First-principles data

Formula; Symmetry; System; Functional; Remark; Substitution energy E_sub [eV]
HgCu2SiS4; Pmn21; Te_Hg center, 1-in-4 replacement; MS-B86bl; doubtful: it includes the strain energy of another functional's geometry; 1.8
CuBC4N4 (copper(I) tetracyanoborate); P-43m; Ir_Cu center, 1-in-4 replacement; DFT (PBEsol); -; 1.7
Al4P3As; P-4m2; Ga substituting for Al (next to 4 P), 1 in 16; r2SCAN meta-GGA; -; 0.5
rock-salt MgSe; Fm-3m; Ge substituting for Se, 1 in 27; DFT (PBEsol); doubtful; 4.3
CuScBaSe3; Cmcm; Br_Se center (4-fold site), 1-in-18 replacement; HSE06 hybrid DFT; -; 1.1
InAgAuPd; I-4m2; Ni_Pd center, 1-in-8 replacement; MACE-MPA-0 (machine-learned potential); -; 1.0
Al5Mo; C2/c; Si_Mo center, 1-in-6 replacement; DFT (PBEsol); -; 3.1
InGaZnO4 (indium gallium zinc oxide); R3m; Ta_Zn center, 1-in-4 replacement; r2SCAN meta-GGA; doubtful; 1.3
Sn3CuPd4Sr2; P-4m2; In_Pd center (site 1 of 3), 1-in-16 replacement; DFT (PBEsol); -; 0.9
RaB2SnO6; R-3; Pb_Sn center, 1-in-7 replacement; PET-MAD-S 1.6 (machine-learned potential); -; 2.5
Ir3V; Pm-3m; Fe_V center, 1-in-8 replacement; SevenNet-0 (machine-learned potential); -; 1.7
ZrB2 (zirconium boride); P-3m1; Mo_Zr center, 1-in-18 replacement; r2SCAN meta-GGA; -; 2.6
MoNaO2; P-1; vanadium-for-Mo substitution (site 2 of 2), 1-in-8 replacement; optPBE-vdW; doubtful: it includes the strain energy of another functional's geometry; -0.9
Au2YMg; Fm-3m; In_Au center, 1-in-16 replacement; r²SCAN+rVV10; -; 0.7
AlZnCuSc; F-43m; Mn_Sc center, 1-in-8 replacement; MACE-MPA-0 (machine-learned potential); -; 1.7
CdHgSSe; Cm; As substituting for S (site 1 of 4), 1 in 8; SOGGA; doubtful: it includes the strain energy of another functional's geometry; 1.6